DFT results

| Compound | Space group | Case | Theory | Remark | Result |
|---|---|---|---|---|---|
| ScGaO₃ (scandium gallium oxide) | R3c, #161 | P = 5 GPa | PBEsol | - | volume 10 Å³/atom |
| HfVO₄ (hafnium vanadium oxide) | Cmmm, #65 | ε_[001] = +0.75%, uniaxial | r²SCAN | - | largest spin moment on one atom 1.019 μB |
| Li₄GeO₄ | P1̄, #2 | +2% isotropic strain within the (001) plane | PBEsol | - | longest distance from Ge to its first shell of neighbours 1.795 Å; strain normal to the (001) plane -1.166 % |
| Cu₂AsCl | P6̄m2, #187 | P = 6 GPa | PBE+D3(BJ) | - | change in volume -10.32 % |
| La₂RuCuSb₄ (lanthanum ruthenium copper antimonide) | P4̄m2, #115 | - | PET-OMat-S (machine-learned potential) | - | formation energy -0.6 eV/atom |
| Ga2NP | P3m1 | -0.5% biaxial strain in the (0001) plane | r²SCAN | - | density of states within about 0.2 eV of the Fermi level 0.068 states/eV per atom |
| Fe₅CuO₈ (iron copper oxide) | R3̄m, #166 | - | PBE | not the ground state; doubtful | density of states within about 0.4 eV of the Fermi level 1.005 states/eV per atom; spin polarisation near the Fermi level -2.94 % |
| Zr₄Nb₂C₃N₃ | P3̄m1, #164 | P3̄m1 ordered phase, 33% dissimilar pairs | PET-OMat-S (machine-learned potential) | - | formation energy -1.2 eV/atom |
| intermetallic CoPtAgAl | F4̄3m, #216 | keeping the RuPtAgAl lattice | PBEsol | - | mean distance to the nearest neighbour 2.667 Å; mean distance from the Co site to its 8 nearest neighbours 2.667 Å |
| ZrTaNbN₃ (zirconium tantalum niobium nitride) | C2/c, #15 | - | PBEsol | - | density of states within about 0.4 eV of the Fermi level 0.347 states/eV per atom |
| TiNb5N6 | Cmmm | - | WC | - | density of states within about 0.4 eV of the Fermi level 0.471 states/eV per atom |
| InGaAl₂P₄ (indium gallium aluminum phosphide) | P4̄2m, #111 | - | HSE06@PBE | - | computed band gap 2.2 eV |
| GeSi₅ | I4̄m2, #119 | (001) biaxial strain, ε∥ = -2.25%, ε⊥ = 0 | PBE | - | energy relative to the unstrained cell 14.01 meV/atom; mean in-plane stress, positive in tension -4.960 GPa |
| Ni₂GeSi | P2₁, #4 | - | r²SCAN | doubtful: it includes the strain energy of another functional's geometry | formation energy -0.2 eV/atom |
| In₅P₂Sb₃ | I4̄m2, #119 | - | SevenNet-0 (machine-learned potential) | without LO-TO splitting | highest zone-center phonon 267 cm-1 |
| WMoO6 | Amm2 | at 4.5 GPa | PBE | - | lattice constant a 7.413 Å; lattice constant b 5.481 Å; lattice constant c 5.510 Å; density 5.574 g/cm³; mean distance to the nearest neighbour 1.797 Å; shortest distance from O to its first shell of neighbours 1.740 Å |